Computed values

crystal; space group; system; theory; remark; electron band mass [mₑ]
nordenskiöldine (CaB2SnO6); -; -1.5% biaxial strain parallel to (10-10); PBE; -; 0.72
K3Mo2O7Cl; #194; -; PBEsol; doubtful; 3.20
TlAlF4; #140; +0.75% biaxial strain parallel to (110); PW91; -; 0.54
LaBiAl2O6; #155; +1.12% shear deformation between [1-100] and [0001]; PBE; doubtful: the cells may differ in a second way, such as a distortion that only some of them made, so their differences needn't come from the stated change; 0.36